Computed values

At the r2SCAN+rVV10 on rescaled PBEsol geometries level, the [11-2]-oriented open step edge on the (111) face of Pt (Fm-3m, no. 225) (obtained from the unreconstructed stepped (465) surface with single-layer steps and 13.8 Å terraces) (remark: this method missed its lab check; run without spin, though a magnetic state lies lower) shows a step formation energy E_step per unit cell along the step of 651 meV and an E_step per unit length of 135.0 meV/Å. At the PBEsol level, the ledge along [010] on the (100)-oriented surface of W (Im-3m, no. 229) (obtained from the unreconstructed stepped (901) surface with single-layer steps and 14.2 Å terraces) (remark: the same calculation in r2SCAN+rVV10 missed its lab check; not converged with the slab's thickness or the k-mesh; the unreconstructed terrace may be unstable against steps) shows a step formation energy E_step per unit cell along the step of -61 meV and an E_step per unit length of -19.4 meV/Å. At the LDA on rescaled PBEsol geometries level, the [11-2]-oriented open step edge on the (111) face of Co (Fm-3m, no. 225) (obtained from the unreconstructed stepped (354) surface with single-layer steps and 9.8 Å terraces) (remark: the same calculation in r2SCAN+rVV10 missed its lab check) shows a step formation energy E_step per unit cell along the step of 1019 meV and an E_step per unit length of 242.9 meV/Å. According to RPBE on rescaled PBEsol geometries, the type-B ledge (close-packed, with a triangular microfacet as its riser) on the (111)-oriented surface of Ni (Fm-3m, no. 225) (obtained from the unreconstructed stepped (221) surface with single-layer steps and 7.1 Å terraces) (remark: the same calculation in r2SCAN+rVV10 missed its lab check) has a step formation energy E_step per unit cell along the step of 333 meV and an E_step per unit length of 132.6 meV/Å. According to r2SCAN+rVV10 on rescaled PBEsol geometries, the ledge along [1-10] on the (110)-oriented surface of Ir (Fm-3m, no. 225) (obtained from the unreconstructed stepped (5 5 -1) surface with single-layer steps and 9.6 Å terraces) (remark: this method missed its lab check; not converged with the slab's thickness or the k-mesh; the unreconstructed terrace may be unstable against steps) has a step formation energy E_step per unit cell along the step of -104 meV and an E_step per unit length of -38.2 meV/Å. At the PBEsol level, the open step along [11-2] on the (111) surface of NiSi2 (fluorite structure, unreconstructed, terrace ending in a whole Si-Ni-Si layer, one layer high, from the vicinal (375) surface with terraces 9.5 Å wide, second lowest-energy edge termination in PBEsol at midway chemical potentials, whose least coordinated atom is Si with 5 neighbours, stoichiometric) (remark: the same calculation in r2SCAN+rVV10 missed its lab check) shows a step formation energy E_step per unit cell along the step of 1200 meV and an E_step per unit length of 181.7 meV/Å.